Calculated properties

hybrid DFT (HSE06) gives N_i near the a-HfO2/a-InGaZn4O7 interface (0.6 Å into the amorphous HfO2 from interface 2, bonded to 3 O at charge +5, bonded to 1 Hf + 1 In + 1 O + 1 Zn at charge -1) (remark: one site in one model; includes a wider rearrangement of the stack; not converged with the cell's size; its depth differs with its charge; this method missed its lab check; includes rebonding) a charge transition level above the a-InGaZn4O7 VBM for +2 → +3, at the fixed geometry of the initial charge state of 0.30 eV, an ionic relaxation energy in charge state +3 after a vertical transition from charge state +2 of 1.83 eV and a mass-weighted distortion ΔQ (+3/+2) of 15.0 amu^½ Å.